Crystal, Symmetry, Method, Mean distance from the Ag site to its first shell of neighbours [Å]
monoclinic Ag3CuAl2, #6, GGA-PBEsol, 2.828
Ag3Au3H4F2, Cm, GGA-PBEsol, 2.202